Compound, Symmetry, Case, Theory, Theoretical band gap [eV]
AlTaO4, P-421m, -, HSE06@PBE, 5.5
TiSiC2, P3m1, -1% biaxial strain in the (0001) plane, HSE06+D3(BJ), 1.8
TaPb2ScO6, "Pmm2, no. 25", -1% uniaxial strain along [100], mBJ, 3.6
GeI4, "P-43m, no. 215", -, SCAN, 1.2